First-principles data

## Si(100)-(2×1), with one Cl on each dimer atom, etch step (*Si)GeCl3 → *SiCl + GeCl2(g) (GeCl2 leaving; once the site has reacted with 2 Cl2; Ge in place of the reacting Si atom), 1.18 nm² cell
transition-state theory on rev-vdW-DF2//r2SCAN+rVV10 results
remark: r2SCAN+rVV10 missed its lab check on barriers; includes the strain of a crowded layer
log10 of the rate constant of crossing the barrier in s⁻¹ (from an intermediate, 25 °C): 8.4
log10 of the rate constant of crossing the barrier in s⁻¹ (from an intermediate, 250 °C): 10.2
log10 of the rate constant of crossing the barrier in s⁻¹ (from an intermediate, 600 °C): 11.3

## amorphous SiO2 with 4.1×10¹⁴ OH/cm², reaction OH* + Hthd → thd* + H2O (Hthd = 2,2,6,6-tetramethyl-3,5-heptanedione (enol)), slab cell with a surface area of 1.45 nm²
r2SCAN+rVV10 results
remark: one patch of a glass that a learned potential made; the slab has a lower form
length of the new Si-O bond in the product: 1.62 Å